DFT results

orthorhombic NiCo5Sc2B4 (Cmmm) by r2SCAN+rVV10 -> ΔHf -0.5 eV per atom
orthorhombic W2MoTi3Ge2Si (Amm2) by WC (remark: doubtful: it includes the strain energy of another functional's geometry) -> mixing energy relative to Ti3Mo3Ge2Si and Ti3W3Ge2Si in the P-62m structure -1.290 meV atom⁻¹
monoclinic Hg3Se2Te (Cm) by vdW-DF-C09 -> cell volume per atom 31 Å³/atom
monoclinic In2TeSSe (Cc) by WC -> reciprocal of the direction-averaged inverse hole effective mass 0.484 m_e
rhombohedral CuCd2MgO4 (R3m) by PET-OMat-S (machine-learned potential) -> lowest q = 0 optical phonon frequency ν_opt (minus sign if imaginary) 33.10 1/cm
tetragonal Ga2GeSe (I-42d) by PBEsol (remark: without LO-TO splitting) -> highest-frequency Γ mode without LO–TO splitting 289 1/cm
Lu2Zn2Al4SiGe (Amm2) by rev-vdW-DF2 (remark: doubtful: the cell isn't fully relaxed) -> cell volume per atom 18 Å³/atom
monoclinic CuMgKSe2 (P2/c), at 4 GPa by PET-OMat-S (machine-learned potential) -> cell volume per atom 23 Å³/atom
B1 titanium carbide, +1.5% [110] uniaxial strain by HSE06 (remark: without LO-TO splitting) -> highest-frequency Γ mode without LO–TO splitting 531 1/cm
orthorhombic PdNiHfMg (Cmm2) by HSE06 -> calculated band gap 0.0 eV
trigonal Pd2SrBaP2 (P-3m1) by PBEsol -> basal-plane resistivity scaling figure of merit (ρ0λ) 11.56 10⁻¹⁶ Ω m², νH 0.321, speed of sound (longitudinal, polycrystalline) 4.458 km s⁻¹, transverse wave speed cT in a polycrystalline solid 2.288 km s⁻¹, ΘD (elastic) 270.4 K
TaZr2TiN4 (Cmmm) by PBEsol -> ΘD (elastic) 655.9 K
K2NiF4-type barium orthostannate, (001)-plane biaxial strain: -0.8% by rigid-ion Morse (force field) -> strain-induced change in total energy 1.448 meV atom⁻¹, mean in-plane stress σ∥ (positive = tensile) -1.803 GPa
Sr2ScSbO6 (C2/m) by SevenNet-l3i5 (machine-learned potential) -> cell volume per atom 13 Å³/atom
orthorhombic SnZn2AgSr (Imm2) by PET-MAD-S 1.6 (machine-learned potential) -> cell volume per atom 23 Å³/atom
orthorhombic zinc orthotitanate (Pbam) by DSH -> calculated Eg^dir 4.975 eV; vs measured: Zn2TiO4 (cubic inverse spinel, Fd-3m): optical gap 3.44 eV (direct Tauc plot, phase assigned within multiphase powder, diffuse reflectance Tauc plot)